WSe2 (2H polytype, P63/mmc) containing 6.7×10²⁰ Te atoms per cm³ on 2.08% of its Se lattice sites, bulk layered crystal, periodic array of neutral dopants, at the undoped r2SCAN+rVV10 lattice, no spin-orbit coupling by r2SCAN on r2SCAN+rVV10 geometries (remark: not checked against measurements) -> number of delocalized host-band carriers per dopant atom 0.00
InGaZnO4 (R3m) containing 1.4×10²¹ cm⁻³ of La_In defects (11.1% of In sites), crystal with Ga and Zn in separate layers, periodic array of neutral dopants, at the undoped r2SCAN lattice, no spin-orbit coupling by LAK on r2SCAN geometries (remark: not checked against measurements) -> number of delocalized host-band carriers per dopant atom 0.00
orthorhombic Pmc2₁ MgZnO2 with Zr at 2.6×10²¹ cm⁻³ on 12.5% of Zn sites, ordered alloy, periodic array of neutral dopants, at the undoped r2SCAN lattice, no spin-orbit coupling by LAK on r2SCAN geometries (remark: not checked against measurements; the host is distorted throughout the cell; one dopant per cell can't show mixed charge states) -> number of delocalized host-band carriers per dopant atom 0.00
WSe2 (2H polytype, P63/mmc) containing 3.2×10²⁰ Te atoms per cm³ on 1% of its Se lattice sites, bulk layered crystal, periodic array of neutral dopants, at the undoped r2SCAN+rVV10 lattice, no spin-orbit coupling by r2SCAN on r2SCAN+rVV10 geometries (remark: not checked against measurements) -> number of delocalized host-band carriers per dopant atom 0.00
2H-MoTe2 (P63/mmc) with 6.25% of the Te atoms replaced by N (1.6×10²¹ cm⁻³), bulk layered crystal, periodic array of neutral dopants, at the undoped r2SCAN+rVV10 lattice, no spin-orbit coupling by LAK on r2SCAN+rVV10 geometries (remark: not checked against measurements; one dopant per cell can't show mixed charge states) -> number of delocalized host-band carriers per dopant atom 0.00
InGaZnO4 (R3m) with Sn on 25% of the Zn sites (3.1×10²¹ cm⁻³), crystal with Ga and Zn in separate layers, periodic array of neutral dopants, at the undoped r2SCAN lattice, site symmetry m, no spin-orbit coupling by TASK on r2SCAN geometries (remark: not checked against measurements; the host is distorted throughout the cell; another form is close in energy, and other methods may prefer it; one dopant per cell can't show mixed charge states) -> number of delocalized host-band carriers per dopant atom 0.00
2H-WSe2 (P63/mmc) with O on 6.25% of the Se sites (2.0×10²¹ cm⁻³), bulk layered crystal, periodic array of neutral dopants, at the undoped r2SCAN+rVV10 lattice, no spin-orbit coupling by TASK on r2SCAN+rVV10 geometries (remark: not checked against measurements) -> number of delocalized host-band carriers per dopant atom 0.00
GaN (P63mc) with Y on 6.25% of the Ga sites (2.7×10²¹ cm⁻³), periodic array of neutral dopants, at the undoped r2SCAN lattice, no spin-orbit coupling by LAK on r2SCAN geometries (remark: not checked against measurements) -> number of delocalized host-band carriers per dopant atom 0.00